DFT results

monoclinic NaLaW2O8 (No. 5), neutral vacant oxygen site (Va_O) (site 1 of 2), 24-atom cell, from the pure elements
functional: vdW-DF-cx
remark: doubtful: it includes the strain energy of another functional's geometry
defect formation enthalpy ΔH_f: 5.81 eV

trigonal HfZr2CN2 (No. 156), neutral vacant zirconium site (Va_Zr) (next to 3 C and 3 N), 24-atom cell, from the pure elements
functional: BLYP
remark: doubtful: it includes the strain energy of another functional's geometry
defect formation enthalpy ΔH_f: 3.75 eV

monoclinic Bi4Se3Te3 (No. 8), neutral vacant selenium site (Va_Se) (site 1 of 3), 30-atom cell, from the pure elements
functional: PET-MAD-S 1.6+D3(BJ) (machine-learned potential)
defect formation enthalpy ΔH_f: 2.24 eV

orthorhombic Ge7Si3 (No. 44), neutral vacant germanium site (Va_Ge) (site 4 of 4), 30-atom cell, Si-rich
functional: optB86b-vdW
remark: doubtful: it includes the strain energy of another functional's geometry
defect formation enthalpy ΔH_f: 2.13 eV

H2CdO2, neutral vacant oxygen site (Va_O) in a sheet, 35-atom cell, from the pure elements
functional: r2SCAN
defect formation enthalpy ΔH_f: 3.35 eV

hexagonal MnB2 (No. 191), neutral carbon interstitial (C_i), 24-atom cell, B-rich
functional: PET-OMat-S (machine-learned potential)
remark: not the ground state
defect formation enthalpy ΔH_f: 4.62 eV

monoclinic Sc3Ga2AlN6 (No. 8), neutral vacant gallium site (Va_Ga) (site 1 of 2), 36-atom cell, from the pure elements
functional: PBE
defect formation enthalpy ΔH_f: 6.86 eV

orthorhombic SiO2 (No. 33), neutral copper interstitial (Cu_i), 24-atom cell, Si-rich
functional: PBEsol
remark: doubtful: it includes the strain energy of another functional's geometry
defect formation enthalpy ΔH_f: 3.97 eV

MoSTe, neutral S vacancy in a sheet, under +1% of biaxial strain in its plane, 36-atom cell, from the pure elements
functional: PET-OMat-S (machine-learned potential)
defect formation enthalpy ΔH_f: 3.24 eV

trigonal CdHgSTe (No. 156), neutral vacant tellurium site (Va_Te), 36-atom cell, from the pure elements
functional: PBEsol
remark: doubtful
defect formation enthalpy ΔH_f: 1.63 eV

orthorhombic GeSi4C (No. 44), neutral vacant silicon site (Va_Si) (site 1 of 4), 30-atom cell, from the pure elements
functional: PET-MAD-S 1.6 (machine-learned potential)
defect formation enthalpy ΔH_f: 1.50 eV

Al4In7GaN12 (P3m1), neutral Al vacancy (site 1 of 2), 24-atom cell, from the pure elements
functional: PBEsol+D3(BJ)
remark: doubtful: it includes the strain energy of another functional's geometry
defect formation enthalpy ΔH_f: 8.48 eV